DFT results

Crystal  Symmetry  Functional  Result
Cu₂MgTiS₄  No. 121  DFT (r2SCAN)  shear modulus 21.8 GPa; Young's modulus (Y) 59.7 GPa; Poisson's ratio σ 0.37; ρ_calc 3.47 g/cm3; hydrostatic bulk modulus 77.4 GPa; AU 0.59
La₇Ir₃  No. 186  DFT (r2SCAN)  Fermi-level density of states 1.05 per eV per atom
RhPtSi  No. 216  DFT (r2SCAN)  absorption cross section per unit volume of a small sphere in water from 400 to 700 nm 22 μm²/μm³; absorption cross section per unit volume of a small sphere in water from 700 to 1350 nm 6.1 μm²/μm³
Rb₂TlIrO₄  No. 119  DFT (r2SCAN)  VB effective density of states at 300 K 1.8e+20 cm⁻³; splitting between the top valence band and the next same-spin band 0.03 eV; energy separation between the spin-up and spin-down valence-band maxima 1.03 eV
Zr₄SiN₂  No. 63  DFT (r2SCAN)  elastic modulus c44 76.2 GPa; elastic modulus c55 127 GPa; elastic modulus c66 142 GPa
TiNbAlC  No. 164  DFT (r2SCAN)  average net Bader charge per Ti atom 1.45 e; average net Bader charge per Nb atom 1.02 e; average net Bader charge per Al atom -0.52 e; average net Bader charge per C atom -1.95 e
LiBaLaS3  Pnma  DFT (r2SCAN)  a-axis hole effective mass 1.1 mₑ; m*h,∥c 1.4 mₑ; effective hole mass parallel to b 1.8 mₑ
K₃PbIn₃I₈  No. 166  r²SCAN+rVV10  ⟨V_Bader⟩(K) 22.8 Å^3; ⟨V_Bader⟩(Pb) 27.3 Å^3; ⟨V_Bader⟩(In) 32.9 Å^3; ⟨V_Bader⟩(I) 55.3 Å^3
TlPb₂AlF₈  No. 2  r²SCAN shifted to the HSE06 gap  refractive index for 589 nm light polarised at an angle of 30° to the a-axis 1.75; RI at 589 nm (vibration direction 31° from b) 1.77; refractive index (589 nm, 34° from c) 1.79
BaIr₃Zn₂  No. 191  DFT (r2SCAN)  interband ε2 at 0.5 eV 46; interband ε2 at 0.75 eV 54; interband ε2 at 1 eV 53; interband ε2 at 1.25 eV 45; interband ε2 at 1.5 eV 36; interband ε2 at 2 eV 23
La₄AgAl  No. 11  DFT (r2SCAN)  absorption cross section per unit volume of a small sphere in water from 400 to 700 nm 19 μm²/μm³; absorption cross section per unit volume of a small sphere in water from 700 to 1350 nm 4.3 μm²/μm³
CuGeSiP₃  No. 8  DFT (r2SCAN)  ε′(633 nm) 20; imaginary part of the relative permittivity at 633 nm 4.1
C₁₂H₁₂F₃NO₃S  No. 1  r²SCAN+rVV10  hull distance 260 meV per atom; E_coh per atom 4.81 eV per atom; ρ_calc 1.70 g/cm3
LaTaSi3  P63/mmc  DFT (r2SCAN)  reflectance at a wavelength of 450 nm 48 %; reflectance at a wavelength of 550 nm 50 %; reflectance at a wavelength of 633 nm 50 %; reflectance at a wavelength of 650 nm 50 %
MnCoB₂  No. 31  DFT (r2SCAN)  elastic modulus c11 484 GPa; elastic modulus c12 199 GPa; elastic modulus c13 197 GPa; elastic modulus c22 384 GPa; elastic modulus c23 135 GPa; elastic modulus c33 433 GPa
MgCoFe₂Ti₃(PO₄)₆  No. 1  r²SCAN+U  onset of opposite-spin states below the top of the valence band 2.27 eV; energy separation between the spin-up and spin-down conduction band minima 0.24 eV
Mg3Rh2Ga4  C2/m  DFT (r2SCAN)  Rh-site Vzz 2.68 ×10²¹ V/m²; electric field gradient asymmetry η at the rhodium nucleus 0.69
Fr2PaPo3  C2/m  r²SCAN+rVV10  ⟨V_Bader⟩(Fr) 46.9 Å^3; ⟨V_Bader⟩(Pa) 26.0 Å^3; ⟨V_Bader⟩(Po) 56.3 Å^3
YFeRhGe₂  No. 119  DFT (r2SCAN)  plasma energy ħω_p 1.92 eV; rms band velocity at the Fermi level 2.70 ×10⁵ m/s; ρ0 × λ 38.6 ×10⁻¹⁶ Ω m²; minimum unscreened plasma frequency 1.78 eV; largest intraband plasma frequency 2.17 eV; product of bulk resistivity and mean free path (ρ0λ) along the optimal axis 29.0 ×10⁻¹⁶ Ω m²
NaPt₅Ge₂  No. 71  DFT (r2SCAN)  absorption cross section per unit volume of a small sphere in water from 400 to 700 nm 15 μm²/μm³; absorption cross section per unit volume of a small sphere in water from 700 to 1350 nm 5.0 μm²/μm³
Zn₂P₂S₆  No. 2  r²SCAN+rVV10  Zn-site Vzz 3.93 ×10²¹ V/m²; electric field gradient asymmetry η at the zinc nucleus 0.83; magnitude of the Zn quadrupole coupling constant 11.6 MHz; highest Zn NQR frequency 3.15 MHz; P-site Vzz 1.69 ×10²¹ V/m²; electric field gradient asymmetry η at the phosphorus nucleus 0.41
Tl₂CuI₂F₂  No. 2  r²SCAN+rVV10  minimum copper–fluorine bond distance d_min 1.86 Å; minimum thallium–fluorine bond distance d_min 2.68 Å; minimum copper–iodine bond distance d_min 2.71 Å
SrCa15  P4/mmm  DFT (r2SCAN)  elastic modulus c11 21.9 GPa; elastic modulus c12 15.0 GPa; elastic modulus c13 15.3 GPa; elastic modulus c33 21.7 GPa; elastic modulus c44 16.3 GPa; elastic modulus c66 16.4 GPa
LaBiO4  P21/c  r²SCAN shifted to the HSE06 gap  theoretical optical absorption onset relative to Eg 0.32 eV; photon energy at which the direct absorption coefficient reaches 10 μm⁻¹ 2.92 eV; α_dir(589 nm) 0.00 per μm; η_max of an ideal 0.5 μm thick solar cell (direct transitions only) 12.8 %